Calculations on Ba2Pt (space group No. 166) with r²SCAN yield a bulk resistivity at room temperature of 21.7 micro-ohm cm.
With r2SCAN+rVV10, we obtain for 1T-platinum disulfide a crystal density of 7.68 g cm⁻³, an energy above the lowest-energy combination of other phases of -99 meV/atom and a cohesive energy of 4.54 eV/atom. Experimentally, it has a density of 7.66 g/cm³ (hexagonal, powder) and a cohesive energy of 4.25 eV per atom (heats of formation).
With r2SCAN+rVV10, we obtain for RbCuO (space group No. 63) a magnetization M of 0.00 μB per atom.
Calculations on PbBrCl3 (space group No. 12) with r2SCAN+rVV10 yield a volume per atom of 28.7 Å^3/atom.
Calculations on Ti2Nb4ReBi (space group Pmmm) with r²SCAN yield a magnetization M of 0.00 μB per atom.
Calculations on Pd4PtZnSe (space group No. 123) with r²SCAN yield an energy width of the hyperbolic regime of 0.00 eV, a C*ab of 5, a lightness in CIE L*a*b* colour space of 83, an a* of 3, a b* value of 3 and a smallest eigenvalue of the plasma frequency tensor of 2.41 eV.
Calculations on Nb2BS MAX phase with r2SCAN+rVV10 yield a volume per atom of 14.1 Å^3/atom.
With r²SCAN, we obtain for SrPb2Sn (space group No. 156) an energy above the lowest-energy combination of other phases of 22 meV/atom and a density of states at the Fermi energy of 0.16 per eV per atom.
With vdW-DF3-opt2, we obtain for ordered TaSe1.5S1.5 (space group No. 11) (no spin) a ΔEf of -0.78 eV/atom.
With r²SCAN, we obtain for NaScTiO4 (space group No. 62) a magnetization M of 0.00 μB per atom.
With r²SCAN, we obtain for MAX-phase Sc2GaC a ΔEf of -0.62 eV/atom.
With HSE06, we obtain for tin monosulfide (space group No. 141) a calculated electronic band gap of 0.67 eV. When SnS (phase not stated) is measured, the band gap is 1.1 eV (indirect, bulk).